First-principles data

1. (100) silicon with a 2×1 dimer reconstruction and every dimer atom singly F-terminated, etch step (*Si)2(*SiF)SiF + MeOH(g) → (*Si)2(*SiF)Si(OCH3) + HF(g) (MeOH replacing F), 1.18 nm² cell: HSE06-D3(BJ)//r2SCAN+rVV10 with a CCSD(T) cluster correction (remark: not checked against measurements) initial-state adsorption energy Ead (negative for binding) -0.49 eV, overall reaction energy (isolated reactants to isolated products) 0.09 eV, energy of reaction from infinitely separated reactants to surface-bound products prior to desorption -0.38 eV, desorption energy E_des of the volatile product 0.47 eV
2. (101) surface of α-cristobalite SiO2 with a single-silanol density of 4.9 nm⁻², etch step (*O)3SnF + HCl(g) → (*O)2SnClF···*OH (HCl adding across the Sn-O back bond; Sn in place of the reacting Si atom), 1.63 nm² cell: HSE06-D3(BJ)//r2SCAN+rVV10 (remark: not checked against measurements) initial-state adsorption energy Ead (negative for binding) -0.49 eV, energy of reaction (infinitely separated reactants to product) -1.03 eV, ΔEr for the best of the sites examined (separated reactants to product) -1.20 eV